Computed values

transition-state theory on HSE06-D3(BJ)//r2SCAN+rVV10 gives the reaction MoOF3* + H2 → MoHOF2* + HF on β-Si3N4(0001) with 6.0 OH and 6.0 NH per nm², carrying the product of O-H* + MoOF4 → O-MoOF3* + HF (lateral cell area 1.50 nm², under 10 Pa of gas) (remark: not checked against measurements; the precursor's own reaction is doubtful; the slab has a lower form) an Arrhenius activation energy referenced to the adsorbed state at 250 °C of 1.58 eV, a log10 of the surface reaction rate constant relative to the adsorbed state, k in s⁻¹, T = 250 °C of -4.4, a log10(k_−1/s⁻¹) for the reverse step at 250 °C of 5.4, an Arrhenius activation energy of the gaseous product's desorption step, 250 °C of 0.53 eV, a log10 k in s⁻¹ for the product desorption step at 250 °C of 11.3 and a log10 γ (γ = reaction probability per collision) at 250 °C of -17.6.

LAK on r2SCAN geometries gives an In atom (neighbours O at 2.09, 2.14, 2.18, 2.28 and 2.42 Å; nearest metal In at 3.13 Å; 2.01 Å from the defect) at an O vacancy (charge +1; the missing O was bonded to 2 In and 1 Ga; nearest metals Ga at 1.7 Å, In at 2.0 Å, In at 2.3 Å, Ga at 3.4 Å and Ga at 3.4 Å) in a-In-Ga-O (cation ratio In:Ga = 1:2) (remark: not checked against measurements; a learned potential made the glass; the isotropic part lacks core polarization; this form is never the stable one in HSE06) a ¹¹⁵In Fermi contact hyperfine coupling of 1172 MHz, a principal hyperfine parameter A$_{ii}$ of ¹¹⁵In (smallest in magnitude) of 1133 MHz, a ¹¹⁵In HFCC (intermediate-magnitude principal component) of 1135 MHz and a ¹¹⁵In A-tensor principal value (largest by absolute value) of 1248 MHz.

r2SCAN ΔSCF on r2SCAN+rVV10 geometries gives a C atom (in C4H10AlO; bonded to 3 H and C; one of 2 alike) of reacted AlMe2(OiPr) (split into C4H10AlO (on Si) and CH3 (on Si)) on bare Si(100) slab with p(2×2) dimer buckling (surface coverage 0.85 nm⁻²) (remark: its lab check passed, but had no case like this; other products may be lower) an E$_B$(C 1s) (adsorbate-free surface E$_{vac}$ = 0, calibrated to one experimental line) of 290.43 eV.

r2SCAN+rVV10 predicts that (Ca, Ge) co-doped layered hexagonal GaN with 16.7% Ca and 16.7% Ge on the cation sites, layers held flat (fully relaxed, single Ga$_{32}$Ca$_8$Ge$_8$N$_{48}$ SQS) has an effective coordination number of nitrogen of 3.6 and an average length of bonds to N of 1.983 Å.

binary-encounter-Bethe (BEB) theory on Hartree-Fock orbitals with an ωB97M-V threshold gives gaseous Ca(O2CH) (name: (formato)calcium) (remark: not checked against measurements) a rate coefficient for ionization by electron impact (Maxwell–Boltzmann distribution, k_BT_e = 2 eV) of 3.6e-15 m³/s, a rate coefficient for ionization by electron impact (Maxwell–Boltzmann distribution, k_BT_e = 3 eV) of 1.2e-14 m³/s, a rate coefficient for ionization by electron impact (Maxwell–Boltzmann distribution, k_BT_e = 5 eV) of 3.4e-14 m³/s and a rate coefficient for ionization by electron impact (Maxwell–Boltzmann distribution, k_BT_e = 10 eV) of 9.5e-14 m³/s.

HSE06 gives a near-interface Si dangling bond with three Si back-bonds at HfO$_2$/Si(001) (0.7 Å above the lower Si(001)/HfO$_2$ interface, in the Si, interface 2) (remark: one site in one model) a M$_{tot}$ (spin) for charge state 0 of 1 Bohr magnetons, a d$_{min}$ of the Si atom (bond to Si, q = 0) of 2.328 Å, an IAO charge of the Si atom, charge state 0 of -0.13 e and a largest local magnetic moment by Hirshfeld analysis, on Si, charge state 0 of 0.48 Bohr magnetons.

r2SCAN+rVV10 predicts that Hf$_{0.25}$Zr$_{0.75}$O$_2$, polar orthorhombic Pca21 structure, O sublattice 1.56% vacant with no charge compensation (fully relaxed, single Zr$_{24}$Hf$_8$O$_{63}$ SQS) (remark: not checked against measurements) has a bulk modulus K (VRH) of 212 GPa and a shear modulus G (VRH) of 111 GPa.

HSE06 on r2SCAN geometries gives an O atom (neighbours Ga at 1.86 Å (which has 4 O), Ga at 1.87 Å (3 O), Ga at 1.91 Å (4 O); 3.36 Å from the defect) at an O vacancy holding one H (charge 0; as H on metal; the missing O was bonded to 3 Ga; nearest metals Ga at 1.7 Å, Ga at 2.0 Å, Ga at 2.2 Å, Ga at 3.0 Å and Ga at 3.4 Å) in amorphous Ga$_2$O$_3$ (remark: not checked against measurements; a learned potential made the glass; this form is never the stable one in HSE06) a contact hyperfine parameter for O-17 of -70.4 MHz, a smallest-magnitude ¹⁷O A-tensor principal component of -57.9 MHz, a principal ¹⁷O hyperfine coupling constant of intermediate magnitude of -58.4 MHz and a ¹⁷O hyperfine coupling A$_{zz}$ (largest-magnitude principal value) of -94.8 MHz.

ωB97M-V/SMD//B3LYP-D4 gives the aqueous-phase reaction between B(OH)$_3$ and H$_2$O$_2$ forming H$_2$O and B(OH)$_2$(OOH) (1 M undissociated species in pure water, implicit solvent only) (remark: checked against only a few measurements) a ΔG$_{rxn}$ at 25 °C of 16.8 kJ/mol and a reaction energy (electronic, no ZPE or thermal corrections) of 6.7 kJ/mol.

ωB97X-D3(BJ) predicts that gaseous AsH2(SMe) (name: (methanethiolato)arsine) has an As–H interatomic distance (central atom to ligand) of 1.521 Å, a distance between the arsenic and sulfur atoms of 2.212 Å, a θ(H–As–H) of 92 deg and a hydrogen–arsenic–sulfur angle of 97 deg.

RPBE//rev-vdW-DF2 gives the reaction Al(CH3CH(CH2)CH3)2(Cp)* → Al(CH3CH(CH2)CH3)(Cp)* + CH3CH(CH2)CH3* on Al-terminated θ-CuAl2(001) a saddle-point energy with respect to the gaseous reactant of 0.71 eV.

RPBE on rescaled r2SCAN geometries gives a free-standing 0.74 nm thick (111) film of NiAl (Pm-3m) (9 atomic layers, both faces Al-terminated, with 7.1 N atoms/nm² adsorbed in an ordered layer on the top face) (remark: this method missed its lab check on elements' work functions) a WF (avg. of top and bottom faces) of 4.21 eV.

a mean-field microkinetic model on rev-vdW-DF2 (worse than guessing on published processes) predicts that thermal ALD of Ni2Si on Ni-terminated δ-Ni2Si(100) (axes b < a < c) from Ni(CH2CHCH2)2, then SiHCl3, then H2 (doses: 10 Pa for 2 s then 100 Pa for 10 s then 100 Pa for 10 s, with 5 s purges) (remark: this model missed its lab check; growth from the precursor alone may be false; the precursor already loosens a ligand as it lands; the model has no sink for the precursor's carbon, so any that stays limits growth; unlimited, CVD-like growth from an endless supply of gas, off the film's composition, with solid C favoured) has a net Ni GPC at 300 °C of 660 atoms/nm², a net Si GPC at 300 °C of 15 atoms/nm², a net Ni GPC at 400 °C of 170000 atoms/nm² and a net Si GPC at 400 °C of 170 atoms/nm².

ωB97X-D3(BJ) predicts that the gas-phase silylation MoO2Br2 + SiH2Cl2 → MoO2(SiHCl2)Br + HBr has an entropy change from separated reactants to the transition state on the singlet potential energy surface at 298 K and 1 bar of -157.4 J/(mol K) and a change in zero-point energy on going from the free reactants to the singlet transition state of -6.8 kJ/mol.

optB88-vdW//rev-vdW-DF2 gives the reaction CH3C* → CH3* + C* on Si-terminated HfSi(210) (axes b < c < a) (remark: not checked against measurements; the surface itself rearranges) a ΔE$_{rxn}$ (species adsorbed separately) of 1.13 eV.

r²SCAN gives the intrinsic SF on (111) in cadmium(II) selenide (F-43m) a dilatation normal to the fault plane of 0.003 Å and a −eΔφ across the fault, going toward the cation face (φ = electrostatic potential) of 0.054 eV.

PBEsol ΔSCF on r2SCAN+rVV10 geometries gives a surface O atom (bonded to 2 H and Zr; donating an H bond to S; 1.0 Å above the adsorbate-free surface's top heavy atom) beside reacted EtSH (split into C2H5S (on Zr) and H (on O)) on hydroxylated monoclinic ZrO$_2$(-111) surface (4.5 bridging OH/nm²) (surface coverage 0.75 nm⁻²) (remark: its lab check passed, but had no case like this; other products may be lower) an E$_B$(O 1s) (adsorbate-free surface E$_{vac}$ = 0, calibrated to one experimental line) of 537.92 eV and an O 1s relative binding energy (substrate line set to zero) of 3.09 eV.

ωB97M-V//r2SCAN+rVV10 predicts that SiH$_3$(NiPr$_2$) on an amorphous HfO$_2$ film surface with [OH] = 6.7 nm⁻² (non-dissociative adsorption, θ = 0.84 nm⁻²) (remark: not checked against measurements; one small patch, and a learned potential made the glass) has an adsorption energy, defined as E(adsorbate/surface) − E(surface) − E(free adsorbate) of -1.11 eV.

r2SCAN on r2SCAN+rVV10 geometries gives the reaction Si-O + NH3 → Si-NH2 + H-O of one molecule with one Si-O bond in amorphous silicon oxycarbide with 9% C and no H (modelled as Si42C10O64) (at the bond with the lowest transition state found) (remark: barely checked against measurements; the glass is a bond-switching model; probably about 0.2 eV too low, to judge by coupled cluster on molecules; includes the molecule's move from another atom, where it may react more easily) an activation barrier ΔE‡ referenced to the molecule's most stable precursor state at the bond of 0.75 eV.

r2SCAN + Boltzmann transport with electron-phonon scattering predicts that Cu3Au-type Pt$_3$Zn (remark: this method missed its lab check) has an intrinsic (phonon-limited) resistivity ρ at 295 K of 14.9 μΩ cm and an electron mean free path at 295 K, ρλ/ρ$_{ph}$ of 4.49 nm.

DD-RSH-CAM gives O$_{Se}$ in rhombohedral indium(II) selenide (substitutional site 3a, coordination number 3 with In ligands, mean bond length at the site 2.65 Å) a sole stable charge state of 0.00 e.

scalar-relativistic Hartree-Fock gives an isolated pair of neutral Na and K atoms (lowest electronic state found, head-on collision, by centre-of-mass energy) (remark: not checked against measurements) an apsis of the collision at 1000 eV of 0.4023 Å and an apsis of the collision at 3000 eV of 0.2431 Å.

r2SCAN+rVV10 gives Al$_{0.67}$Sc$_{0.33}$N (wurtzite), Ga content 8.33% of cation sites ((0001) film, -2% epitaxial strain, one Al$_{28}$Sc$_{16}$Ga$_4$N$_{48}$ SQS supercell) (remark: not checked against measurements) a piezoelectrically stiffened longitudinal sound velocity along the c axis of 8.96 km s⁻¹.

ωB97M-V/SMD//B3LYP-D4 predicts that the second transition state in the aqueous cleavage of the Si-Ge bond of SiH(OH)2-GeH3 (a cluster model of SiGe) by HF2⁻ (3 further explicit waters, etchant at 1 mol/L, associative path; at this point: Si-Ge breaks) has a Wiberg bond order (WBO) of the silicon–germanium bond to the leaving group of 0.32, an intrinsic atomic orbital (IAO) charge on the Si center of 1.61 e and an IAO charge q(Ge) of the leaving atom of -0.30 e.